Calculated properties

PBE+D3(BJ) run on MoSeTe (No. 186), 2D slab, 2-layer (remark: doubtful) finished: VBM depth below vacuum = 4.2 eV
PBE run on diiron silicide (No. 164) finished: formation energy per atom = -0.4 eV per atom; vs experiment: Fe2Si (phase not stated): formation enthalpy -77.9 kJ/mol